Computed values

r2SCAN+rVV10 predicts that a Si atom (bonded to F and 3 C) of intact adsorbed SiMe3F on hydroxylated monoclinic HfO2(-111) surface (2.3 terminal OH/nm², 2.3 bridging OH/nm²) (0.76 nm⁻² coverage) (remark: at best metastable, as a reacted form is lower) has a d(Si–F) of 1.67 Å, a d_min(Si–C) of 1.84 Å, a length of the longest silicon–carbon bond of 1.86 Å and a vertical offset Δz from the highest non-H atom of the pre-adsorption surface of 1.9 Å.